Computed values

| Formula | Space group | System | Method | Result |
|---|---|---|---|---|
| MgInAlP2Se | Pc, #7 | - | HSE06 | calculated smallest direct gap 2.64 eV |
| B6AsP5 | C2 | (111) surface | r2SCAN | E_surf 2.00 J m⁻² |
| lanthanum copper antimonide (La3Cu3Sb4) | I-43d, #220 | - | r2SCAN+rVV10 | G 52 GPa; tensile modulus 128 GPa |
| Ba9H2F16 | I4/mmm, #139 | - | r2SCAN+rVV10 | electron effective mass 1.34 mₑ |
| Ba2ScWO5N | I4mm | (100) surface | r2SCAN | E_surf 1.31 J m⁻² |
| MgSc6C2O6 | Fm-3m, #225 | - | r2SCAN | theoretical density 3.90 g cm⁻³; decomposition energy (negative if stable) 36 meV per atom; E_coh per atom 6.67 eV/atom |
| Sn3SiO4(PO4)2 | P212121, #19 | - | HSE06 | calculated smallest direct gap 5.22 eV; calculated energy gap including spin-orbit interaction 5.21 eV |
| Ti2V2Mo6ZnGe3C8 | Aem2 | - | r2SCAN | G 145 GPa; tensile modulus 361 GPa |
| Ir-Cu compound IrCu | R-3m, #166 | - | r2SCAN | formation energy per atom 0.07 eV/atom |
| MoSi2N4 | R3m | - | r2SCAN+rVV10 | magnetic moment 0.00 μ_B/atom |
| Ir4Si3As2Te3 | Pc, #7 | - | DD-r2SCANH with spin-orbit coupling | energy by which the lowest direct gap exceeds the band gap with the DD-r2SCANH functional 0.00 eV |
| V3WO8 | Cmmm | - | r2SCAN | bulk elastic modulus 236 GPa |